amorphous InGaZnO4 (cooled at 3 K/ps), O atom (bonded to 2 In, 1 Ga and 1 Zn; to 1 In, 1 Ga and 1 Zn without the defect; 2.65 Å from the defect) at an O vacancy holding one H (charge -1; as H on metal; the missing O was bonded to 1 In, 1 Ga and 2 Zn; nearest metals Ga at 1.2 Å, Ga at 1.7 Å, Ga at 2.8 Å, Zn at 3.0 Å and In at 3.3 Å)
functional: DFT-r2SCAN
remark: such values missed their lab check; a learned potential made the glass; it may ionize in a larger cell; metals trap two of the electrons, and in HSE06 such forms are almost never as stable as charge +1
¹⁷O quadrupole coupling C_Q (eQV_zz/h): -2.89 MHz
asymmetry parameter of the nuclear quadrupole interaction: 0.78